Compound & Symmetry & lab value & Method & Result \\
\hline
Ba5 F1 O12 P3 & P63/m & refractive index = 1.669 (at 589 nm, in the basal plane) & r²SCAN shifted to the HSE06 gap & long-wavelength refractive index 1.67; electronic part of the relative permittivity (ε_el) 2.77; refractive index n (λ = 589 nm) 1.68; static electronic birefringence 0.002; Δn at 589 nm 0.002; V_d 68 \\
Tl2PbSnF6 & P1 & - & r²SCAN shifted to the HSE06 gap & long-wavelength refractive index 1.87; electronic part of the relative permittivity (ε_el) 3.50; refractive index n (λ = 589 nm) 1.93; static electronic birefringence 0.054; Δn at 589 nm 0.064; V_d 21 \\
Ag1 Pd1 Sc2 & Fm-3m & - & r²SCAN & bulk modulus K 105 GPa \\
MgSi(BO3)2 & R-3 & - & r²SCAN & formation energy from the elements -2.78 eV atom⁻¹ \\